Calculated properties

DFT (r2SCAN) run on orthorhombic dinickel silicide, (100) surface plane (remark: on (100), C next to Ni, O to Ni and Si) finished: barrier to splitting gaseous CO2 in r2SCAN = 0.234 eV, barrier to splitting adsorbed CO2 in r2SCAN = 0.68 eV, transition-state energy for splitting CO2 in r2SCAN = 0.23 eV, energy of CO2's fragments side by side in r2SCAN = -1.46 eV
DFT (r2SCAN) run on Ca4PtCu3 (space group Pmm2, #25), (001) surface plane (remark: on the first side of (001), with the saddle 1.30 eV below the gas) finished: barrier to splitting gaseous CO2 in r2SCAN = 0.00 eV